Within r²SCAN+U, BaNi4O8 in R-3m is found to have an elastic constant C11 of 242 GPa, an elastic constant C12 of 67.6 GPa, an elastic constant C13 of 37.1 GPa, an elastic constant C33 of 147 GPa, an elastic constant C44 of 18.5 GPa and an elastic constant C14 of -5.1 GPa.
Within r²SCAN+U, Ca3Mn2Ir2O12 in #1 is found to have an elastic constant C24 of -2.7 GPa, an elastic constant C25 of -5.2 GPa, an elastic constant C26 of 8.8 GPa, an elastic constant C34 of -3.6 GPa, an elastic constant C35 of 10.2 GPa and an elastic constant C36 of -0.3 GPa.
Within r2SCAN, BaSr2Zn in #99 is found to have an elastic constant C11 of 35.0 GPa, an elastic constant C12 of 4.1 GPa, an elastic constant C13 of 9.2 GPa, an elastic constant C33 of 27.0 GPa, an elastic constant C44 of 9.8 GPa and an elastic constant C66 of 8.4 GPa.
Within r²SCAN+rVV10, AgMo6Te6 in #12 is found to have an elastic constant C46 of 2.6 GPa.
Within r²SCAN+rVV10, BaGa2As2 in #14 is found to have an elastic constant C46 of 8.0 GPa.
Within r2SCAN, Zr6MnSb2 in P-62m is found to have an elastic constant C11 of 193 GPa, an elastic constant C12 of 85.2 GPa, an elastic constant C13 of 76.7 GPa, an elastic constant C33 of 128 GPa and an elastic constant C44 of 76.1 GPa.
BaMgAuAl2 in Imm2 was studied in r2SCAN, where its elastic constant C11 equals 101 GPa, its elastic constant C12 equals 22.8 GPa, its elastic constant C13 equals 44.9 GPa, its elastic constant C22 equals 103 GPa, its elastic constant C23 equals 40.4 GPa and its elastic constant C33 equals 84.1 GPa.
FeNbF6 in P-1 was studied in r²SCAN+U, where its elastic constant C44 equals 34.2 GPa, its elastic constant C55 equals 24.9 GPa, its elastic constant C66 equals 21.2 GPa, its elastic constant C14 equals 16.5 GPa, its elastic constant C15 equals 1.4 GPa and its elastic constant C16 equals -0.6 GPa.
Within r²SCAN+rVV10, BaBiAs2 in C2/m is found to have an elastic constant C46 of 2.8 GPa.
PdAl4Si in #166 was studied in r2SCAN, where its elastic constant C11 equals 149 GPa, its elastic constant C12 equals 100 GPa, its elastic constant C13 equals 57.1 GPa, its elastic constant C33 equals 169 GPa, its elastic constant C44 equals 50.1 GPa and its elastic constant C14 equals -11.0 GPa.
Within r²SCAN+rVV10, C20H18Fe3N4O18 in #2 is found to have an elastic constant C44 of 31.0 GPa, an elastic constant C55 of 8.1 GPa, an elastic constant C66 of 8.9 GPa, an elastic constant C14 of -2.8 GPa, an elastic constant C15 of 0.4 GPa and an elastic constant C16 of 0.8 GPa.
Within r2SCAN, Mg4Pt2GaSi in #187 is found to have an elastic constant C11 of 229 GPa, an elastic constant C12 of 104 GPa, an elastic constant C13 of 34.4 GPa, an elastic constant C33 of 161 GPa and an elastic constant C44 of 59.5 GPa.
PdAu2In2 in #166 was studied in r2SCAN (remark: elastically unstable), where its elastic constant C11 equals 170 GPa, its elastic constant C12 equals 118 GPa, its elastic constant C13 equals 84.1 GPa, its elastic constant C33 equals 167 GPa, its elastic constant C44 equals 13.6 GPa and its elastic constant C14 equals -21.8 GPa.
Within r²SCAN+U, FeGeO3 clinopyroxene in #15 is found to have an elastic constant C44 of 63.4 GPa, an elastic constant C55 of 52.0 GPa, an elastic constant C66 of 42.6 GPa, an elastic constant C15 of 24.5 GPa, an elastic constant C25 of 22.0 GPa and an elastic constant C35 of 20.5 GPa.
Within r2SCAN, Y3SbO7 in P-1 is found to have an elastic constant C45 of 8.4 GPa, an elastic constant C46 of -0.6 GPa and an elastic constant C56 of 5.6 GPa.
Ag2CdSnSeS3 in Cm was studied in r²SCAN+rVV10, where its elastic constant C46 equals 0.1 GPa.
Ti2CrCoIr2Ga2 in #115 was studied in r2SCAN, where its elastic constant C11 equals 346 GPa, its elastic constant C12 equals 78.6 GPa, its elastic constant C13 equals 157 GPa, its elastic constant C33 equals 261 GPa, its elastic constant C44 equals 136 GPa and its elastic constant C66 equals 63.8 GPa.
AuAsSe4 in #2 was studied in r²SCAN+rVV10, where its elastic constant C24 equals 7.5 GPa, its elastic constant C25 equals -8.0 GPa, its elastic constant C26 equals -9.5 GPa, its elastic constant C34 equals 6.2 GPa, its elastic constant C35 equals -11.0 GPa and its elastic constant C36 equals -11.8 GPa.
Within r²SCAN+rVV10, C10H9ClN2O in #2 is found to have an elastic constant C24 of -0.3 GPa, an elastic constant C25 of 0.6 GPa, an elastic constant C26 of -1.5 GPa, an elastic constant C34 of 6.4 GPa, an elastic constant C35 of -1.1 GPa and an elastic constant C36 of 0.0 GPa.
K5V3F14 in #66 was studied in r²SCAN+U, where its elastic constant C11 equals 51.8 GPa, its elastic constant C12 equals 20.8 GPa, its elastic constant C13 equals 26.2 GPa, its elastic constant C22 equals 51.9 GPa, its elastic constant C23 equals 26.7 GPa and its elastic constant C33 equals 67.1 GPa.
Within r²SCAN+rVV10, xilingolite (Pb3Bi2S6) is found to have an elastic constant C11 of 74.0 GPa, an elastic constant C12 of 40.3 GPa, an elastic constant C13 of 39.5 GPa, an elastic constant C22 of 95.3 GPa, an elastic constant C23 of 28.8 GPa and an elastic constant C33 of 73.6 GPa.
lanarkite (Pb2O(SO4)) was studied in r2SCAN, where its elastic constant C44 equals 7.1 GPa, its elastic constant C55 equals 25.7 GPa, its elastic constant C66 equals 14.4 GPa, its elastic constant C15 equals 5.1 GPa, its elastic constant C25 equals 4.7 GPa and its elastic constant C35 equals -14.8 GPa.
Within r²SCAN+U, Cs6Cr2O7 in #14 is found to have an elastic constant C11 of 47.4 GPa, an elastic constant C12 of 25.4 GPa, an elastic constant C13 of 21.9 GPa, an elastic constant C22 of 61.3 GPa, an elastic constant C23 of 27.0 GPa and an elastic constant C33 of 50.2 GPa.
Ag5BiS4 in #59 was studied in r2SCAN, where its elastic constant C44 equals 10.8 GPa, its elastic constant C55 equals 14.7 GPa and its elastic constant C66 equals 9.2 GPa.
Within r2SCAN, SrV2O6 in #62 is found to have an elastic constant C44 of 58.0 GPa, an elastic constant C55 of 32.5 GPa and an elastic constant C66 of 58.9 GPa.
Within r2SCAN, Ca3WN3 in #63 is found to have an elastic constant C11 of 186 GPa, an elastic constant C12 of 77.2 GPa, an elastic constant C13 of 50.3 GPa, an elastic constant C22 of 130 GPa, an elastic constant C23 of 35.4 GPa and an elastic constant C33 of 157 GPa.
Mg2Pd2Al3 in #12 was studied in r2SCAN, where its elastic constant C11 equals 141 GPa, its elastic constant C12 equals 54.7 GPa, its elastic constant C13 equals 48.1 GPa, its elastic constant C22 equals 177 GPa, its elastic constant C23 equals 77.5 GPa and its elastic constant C33 equals 180 GPa.
Within r²SCAN+U, Mn2CrV3(PO4)6 in #1 is found to have an elastic constant C44 of 67.9 GPa, an elastic constant C55 of 59.6 GPa, an elastic constant C66 of 62.0 GPa, an elastic constant C14 of 0.0 GPa, an elastic constant C15 of -2.2 GPa and an elastic constant C16 of -1.8 GPa.
Within r2SCAN, V3Al in #123 is found to have an elastic constant C11 of 244 GPa, an elastic constant C12 of 98.3 GPa, an elastic constant C13 of 88.4 GPa, an elastic constant C33 of 215 GPa, an elastic constant C44 of 101 GPa and an elastic constant C66 of 102 GPa.
BaSn3S4 in #6 was studied in r²SCAN+rVV10, where its elastic constant C46 equals -0.6 GPa.
Within r2SCAN, ZrRhIn2 in #139 is found to have an elastic constant C11 of 165 GPa, an elastic constant C12 of 81.0 GPa, an elastic constant C13 of 89.1 GPa, an elastic constant C33 of 161 GPa, an elastic constant C44 of 57.9 GPa and an elastic constant C66 of 62.2 GPa.
Within r²SCAN+rVV10, Nb2PdSe6 in #12 is found to have an elastic constant C11 of 42.7 GPa, an elastic constant C12 of 12.6 GPa, an elastic constant C13 of 19.7 GPa, an elastic constant C22 of 147 GPa, an elastic constant C23 of 26.1 GPa and an elastic constant C33 of 138 GPa.